RPBE on r2SCAN+rVV10 geometries run on a shorted capacitor of wurtzite Al0.67Sc0.33N (0001) between Pt(111) electrodes, 8 cation planes thick, ordered alloy with zigzag chains of the rarer cation, fcc Pt strained to fit the film, abrupt single-domain model, polarized from bottom to top, with one added N atom in the top electrode, one per 55 Å², neutral cell (remark: not checked against measurements) finished: added-N formation energy with N2 at 0 K as reference, no corrections = 1.54 eV